Calculated properties

compound; symmetry; system; theory; mean distance from the doped site to its 3 nearest neighbours [Å]; change in volume per atom [%]
Ba2LaTaO6; R-3; magnesium-on-barium substitution (Mg_Ba), 12.5% Mg-doped; DFT-HSE06; 2.055; -1.510